- an O vacancy with added 2 H near the interface of SiO2 on the polar faces of GaN, 1.4 Å into the amorphous SiO2 from interface 2, the N face, (000-1), of GaN against SiO2: hybrid DFT (HSE06) (remark: one site in one model; a metastable level; the passivant doesn't stay bonded at the defect; the defect moves or rebonds away from this site; includes a wider rearrangement of the stack; this method missed its lab check) transition level above valence band of GaN (+3/+2) 1.09 eV
- Al vacancy near the interface of pseudomorphic Al0.5Ga0.5N on GaN(0001), 4.1 Å into the Al0.5Ga0.5N from interface 1, the Ga face, (0001), of GaN against Al0.5Ga0.5N, at a site bonded to 4 N: hybrid DFT (HSE06) (remark: one site in one model; a metastable level; a broken-symmetry spin state; this method missed its lab check) transition level above valence band of GaN (+1/0) 0.71 eV, transition level below conduction band of GaN (+1/0) 2.50 eV, transition level above valence band of Al0.5Ga0.5N (+1/0) 0.98 eV, transition level below conduction band of Al0.5Ga0.5N (+1/0) 3.17 eV
- Fe on Ga's site with added H near the interface of Si3N4 on the polar faces of GaN, 3.2 Å into the GaN from interface 1, the Ga face, (0001), of GaN against Si3N4: DFT (r2SCAN) (remark: one site in one model; its depth differs with its charge; not checked against measurements) transition level above valence band of GaN (+1/0) 0.91 eV
- interstitial H near the HfO2/GaN(0001) interface, 2.5 Å into the GaN from interface 1, the Ga face, (0001), of GaN against HfO2, bonded to 1 N at charge +1, bonded to 3 Ga at charge -1: DFT (r2SCAN) (remark: one site in one model; a metastable level in HSE06; the same calculation in HSE06 missed its lab check) transition level above valence band of GaN (0/-1) 1.36 eV
- N vacancy near the interface of pseudomorphic Al0.25Ga0.75N on GaN(0001), 1.6 Å into the Al0.25Ga0.75N from interface 2, the N face, (000-1), of GaN against Al0.25Ga0.75N: hybrid DFT (HSE06) (remark: one site in one model; a metastable level; this method missed its lab check) transition level above valence band of GaN (+3/+2) 0.50 eV, transition level above valence band of GaN (+2/+1) 0.39 eV
- near-interface O vacancy in Al2SiO5/GaN(0001), 2.6 Å into the amorphous Al2SiO5 from interface 1, the Ga face, (0001), of GaN against Al2SiO5, at a site bonded to 2 Si: DFT (r2SCAN) (remark: one site in one model; a metastable level in HSE06; includes a wider rearrangement of the stack; not converged with the cell's size; a lower structure may be missing; the same calculation in HSE06 missed its lab check) transition level above valence band of GaN (+2/+1) 1.96 eV